gas-phase silylation Co(Me-amd)2 + Si2H6 → Co(Me-amd)(SiH3) + SiH3N(C(CH3)(NCH3))(CH3), Me-amd: N,N'-dimethylacetamidinate by r²SCAN-D4//ωB97X-D3(BJ) (remark: not checked against measurements; the saddle lies below the separated products) → enthalpy change from separated reactants to the quartet-path TS at 298 K 0.9 kJ mol⁻¹